DFT results

formula; space group; case; experimental value; method; calculated maximum bandgap in the neighbourhood of the Fermi energy [eV]; calculated energy separation between the highest filled and lowest empty states [eV]
Th2NAsO; P3m1; neutral N vacancy, 30-atom cell; -; MS-B86bl; 0.324; 0.000
CdS; R3m; neutral S vacancy (site 3 of 4), 32-atom cell; undoped CdS (P63mc): band gap = 2.45 eV (298 K); DFT-r2SCAN; 1.801; 1.801